Calculated properties

A C atom (in C2H4; bonded to 2 H and C, and to Si of the surface) of reacted C2H4 (turned into C3H7 (with CH3 from the slab, on Si)) on a-SiO2 with CH3 bonded to surface Si at 4.1 groups/nm² (areal coverage of 0.69 per square nanometer) was studied in r2SCAN ΔSCF on r2SCAN+rVV10 geometries (remark: not checked against measurements; one small patch, and a learned potential made the glass; other products may be lower), where its core-level C 1s binding-energy shift (relative to C bonded to 2 H and C in gaseous C2H4) equals -1.49 eV, its initial-state part of the C 1s shift (relative to C bonded to 2 H and C in gaseous C2H4) equals -0.33 eV and its final-state (screening) part of the C 1s shift (relative to C bonded to 2 H and C in gaseous C2H4) equals -1.16 eV.